Computed values

According to DFT (r2SCAN), a calcium atom occupying a tungsten lattice site in Ba2O5W [Pnma] (on 1 of 4 sublattice sites) (remark: doubtful: the cells may differ in a second way, such as a distortion that only some of them made, so their differences needn't come from the stated change) has an average distance from the dopant site to its 6 nearest neighbors of 2.302 Å.
According to DFT (LDA), a rhenium atom occupying a cadmium lattice site in hawleyite (cadmium monosulfide) (on 1 of 16 sublattice sites) (remark: doubtful: it includes the strain energy of another functional's geometry) has a substitutional energy of 4.00 eV.
According to BLYP, a titanium atom occupying a zirconium lattice site (8-fold site) in Ir3Zr5 [P63/mcm] (on 1 of 20 sublattice sites) has an electronic DOS in a window of about ±0.4 eV centered on the Fermi energy of 0.881 states/eV per atom.
At the r2SCAN+rVV10 level, AlNi2P [P21/c] (remark: doubtful: it includes the strain energy of another functional's geometry) shows an E_form of -0.57 eV atom⁻¹.
At the DFT (PBEsol) level, a sulfur atom occupying a nitrogen lattice site in AlLa3N [R-3m] (on 1 of 7 sublattice sites) shows an electronic DOS in a window of about ±0.4 eV centered on the Fermi energy of 0.601 states/eV per atom.
According to hybrid DFT (HSE06), Al4InSb5 [Imm2] (remark: doubtful: it includes the strain energy of another functional's geometry) has an E_form of -0.27 eV atom⁻¹.
At the N12-SX level, the (010) surface of MgAg2SiSSe3 [Cm] (16.2 Å film) shows a calculated VBM–CBM gap of 2.36 eV.
According to hybrid DFT (HSE06), a (010)-oriented surface of MoSiTa [Ima2] (t_film = 12.0 Å) has a calculated VBM–CBM gap of 0.00 eV.
At the DFT (PBEsol) level, Fe4S3Se3 [R32] shows a density ρ of 6.356 g cm⁻³, an average nearest-neighbour interatomic distance of 2.234 Å, a lattice parameter along the a axis of 5.791 Å, a cell parameter along the c axis of 15.02 Å, a mean interatomic distance between selenium and its 4 nearest neighbouring atoms of 2.392 Å and a mean interatomic distance between sulfur and its 4 nearest neighbouring atoms of 2.200 Å.
According to hybrid DFT (HSE06), rhombohedral lanthanum gallium oxide [R-3c] has a hole effective mass mh* harmonically averaged over directions of 1.240 m_e.
At the DFT (PBEsol) level, the (10-10) surface of CuAuO2 [P63/mmc] (10.3 Å film) shows a calculated VBM–CBM gap of 0.00 eV.
According to hybrid DFT (HSE06), Y substituting for La in La2Cu2O5 [Pbam] (1 in 8) (remark: doubtful: it includes the strain energy of another functional's geometry) has a substitutional energy of 0.01 eV.
According to DFT (LDA), Cr2N5W3 [P-6m2] has an electronic DOS in a window of about ±0.4 eV centered on the Fermi energy of 0.666 states/eV per atom.
At the hybrid DFT (HSE06) level, a (010)-oriented surface of In2PSb [Cm] (t_film = 4.4 Å) shows an E_vac − E_VBM of 5.43 eV.
According to DFT (PBEsol), a (010) film of PtPd4Bi (about 8 Å thick (on the ordered crystal's own axes), with Au for the outermost Pd) has an average nearest-neighbour interatomic distance of 2.789 Å, a distance between the outermost atomic planes of 7.366 Å and a distance from a substituted site to the nearest host atom in the film of 2.810 Å.
At the SCAN+rVV10 level, a (101)-oriented surface of Al5Ni4Ru [P4/m] (t_film = 10.7 Å) shows a workfunction of 4.64 eV.